Within rev-vdW-DF2, the band of the Si-Sn stretch of SnH3 bonded to Si (mixed with the motion of the slab's own bonds; one mode per cell) at the reacting site after the step SnH4(g) → SnH3* + H* (at the two atoms of one dimer (bare Si and bare Si)) on clean Si(001)-2×1 (2.4 nm² cell) (remark: the product may have lower forms; less sure, as it couples to atoms that were held) is found to have a harmonic vibrational frequency of 367 cm-1.

The band of the symmetric Si-H stretch of SiH2 bonded to I and O (one mode per cell) at the reacting site after the step O-H* + SiH2I2 → O-SiH2I* + HI on α-cristobalite SiO₂(101) surface with 4.9 single silanol groups per nm² (cell area 1.6 nm²) was studied in PBEsol (remark: such values missed their lab check in r2SCAN+rVV10; the product may have lower forms), where its harmonic vibrational frequency equals 2186 cm-1.